First-principles data

According to optB88-vdW, SrGeF6 [R-3m] has a mean atomic volume of 12.7 Å^3/atom.

According to r2SCAN, an aluminum-for-gallium substitution in SrMgZnGa₂ intermetallic [No. 119] (25% Al doping) has a DOS within ~0.4 eV of E_F of 0.405 states/eV per atom.

According to HSEsol, La₃Y₅S₈ (lanthanum yttrium sulfide) [No. 166] has a DOS within ~0.4 eV of E_F of 0.417 states/eV per atom.

At the r2SCAN level, Ti2VPtN [Cmmm] (remark: doubtful: the average over energy may be far from the value at the Fermi level itself, and can even change the other way) shows a DOS within ~0.4 eV of E_F of 0.735 states/eV per atom.